Simulation summary

Compound & System & Method & Remark & Result \\
\hline
an O vacancy with added N near the interface of amorphous Al2O3 on amorphous InGaZnO4 & 2.0 Å into the amorphous Al2O3 from interface 2 & HISS & one site in one model; a lower structure may be missing; not checked against measurements & Eb(N) at EF = EC of a-InGaZnO₄ (vs. free N atom, Eb > 0 means bound) 3.93 eV \\
SiHCl adsorbed on the Si-terminated TaSi₂(101̄2) surface & - & rev-vdW-DF2 & - & q_Bader(ads) -0.45 e; adsorbate-induced work function change, one adsorbate per 1.53 nm² 0.09 eV; highest harmonic vibrational frequency of the adsorbate 1503 cm^-1 \\
fluorinated m-HfO₂(1̄11), F areal density 18.3 × 10¹⁴ cm⁻² & reaction Hf(C2H5)2* + F* + Zn(C2H5)2(g) → Hf(C2H5)3* + ZnF(C2H5)(g) at a top Hf atom (originally bonded to already come out onto the surface, 6.3 Å from its site, and has 6 F), restructured surface, 1.31 nm² supercell & HSE06-D3(BJ)//r2SCAN+rVV10 & not checked against measurements; the surface has many rebuilt forms, and lower ones may exist; the surface is metastable, as it has a lower form & reaction energy for uptake of the ligand 1.25 eV \\
reaction NiFCl(g) → NiF(g) + Cl(g) & - & CCSD(T)//ωB97X-D3(BJ) & not checked against measurements & BDE at 0 K 4.20 eV \\